First-principles data

SiO2 on Si(110), Si dangling bond (backed by three Si, a centre of the Pb family) near the interface, 0.9 Å into the Si from interface 1, total charge 0, reaction: Si• + H2 → Si-H + H | LC-ωPBE + transition-state theory with a kT/h prefactor (remark: one path at one site in one model; the released atom ends up bonded, not free; the same calculation in HSE06 missed its lab check) | log10 of the zero-point-corrected forward rate per second (at 125 °C): 3.4 | log10 of the zero-point-corrected forward rate per second (at 400 °C): 7.5 | log10 of the zero-point-corrected reverse rate per second (at 125 °C): 4.5 | log10 of the zero-point-corrected reverse rate per second (at 400 °C): 8.1
regular Si-Si bond site in the near-interface region of SiO2 on (001)-oriented Si0.75Ge0.25 pseudomorphically strained to Si, 1.6 Å into the Si0.75Ge0.25 from interface 1, total charge +1, reaction: Si-H-Si → Si-Si + H on a nearby anion | r²SCAN + transition-state theory with a kT/h prefactor (remark: one path at one site in one model; not checked against measurements) | log10 of the zero-point-corrected forward rate per second (at 125 °C): -3.9 | log10 of the zero-point-corrected forward rate per second (at 400 °C): 3.2
threefold-coordinated Si atom bonded to two Ge and one O close to the interface between a HfO2/SiO2 bilayer and Si0.75Ge0.25(001) epitaxially strained to Si, 0.4 Å into the Si0.75Ge0.25 from interface 4, the lower (001) face of Si0.75Ge0.25 against SiO2, total charge 0, reaction: among the atoms of Si-H + HCl, a step that breaks Si-H, O-H and Hf-Cl and forms Si-Cl and H-H | r²SCAN + transition-state theory with a kT/h prefactor (remark: one path at one site in one model; a more direct path may be much lower; not checked against measurements) | log10 of the zero-point-corrected forward rate per second (at 125 °C): -11.4 | log10 of the zero-point-corrected forward rate per second (at 400 °C): -1.2
Si dangling bond with two Si and one O back bonds near the interface of Si(001) with a HfO2/SiO2 stack, 0.5 Å into the Si from interface 4, the lower (001) face of Si against SiO2, total charge +1, reaction: Si-H + H on an anion → bare Si + H2 | HSE06 + transition-state theory with a kT/h prefactor (remark: one path at one site in one model; the reactants have a lower arrangement; this method missed its lab check) | log10 of the zero-point-corrected forward rate per second (at 125 °C): 4.1 | log10 of the zero-point-corrected forward rate per second (at 400 °C): 7.9
oxygen vacancy near the a-SiO2/a-InGaZnO4 interface (model 2), 0.5 Å into the amorphous InGaZnO4 from interface 2, total charge +1, reaction: H in the O vacancy → the vacancy + H on a nearby anion | r²SCAN + transition-state theory with a kT/h prefactor (remark: one path at one site in one model; may include a change elsewhere in the stack; not checked against measurements) | log10 of the zero-point-corrected forward rate per second (at 125 °C): 0.6 | log10 of the zero-point-corrected forward rate per second (at 400 °C): 5.8 | log10 of the zero-point-corrected reverse rate per second (at 125 °C): 10.3 | log10 of the zero-point-corrected reverse rate per second (at 400 °C): 11.6
threefold-coordinated Si with two C and one N neighbours and an unpaired dangling bond, near the nitrided SiO2/4H-SiC(11-20) interface, 0.6 Å into the 4H-SiC from interface 2, total charge 0, reaction: Si• + H2O → Si-OH + H | RPBE + transition-state theory with a kT/h prefactor (remark: one path at one site in one model; the bonds that change differ from those named; an end point may not be fully relaxed; the reactants have a lower arrangement; not checked against measurements) | log10 of the zero-point-corrected forward rate per second (at 125 °C): 5.0 | log10 of the zero-point-corrected forward rate per second (at 400 °C): 8.5
Si4O5N2 on Si(001), Si dangling bond (backed by three Si, a centre of the Pb family) near the interface, 0.9 Å into the Si from interface 1, total charge +1, reaction: Si-H + H on an anion → bare Si + H2 | HISS + transition-state theory with a kT/h prefactor (remark: one path at one site in one model; the H2 is bound to the site; the same calculation in HSE06 missed its lab check) | log10 of the zero-point-corrected forward rate per second (at 125 °C): -0.2 | log10 of the zero-point-corrected forward rate per second (at 400 °C): 5.4 | log10 of the zero-point-corrected reverse rate per second (at 125 °C): 9.5 | log10 of the zero-point-corrected reverse rate per second (at 400 °C): 11.1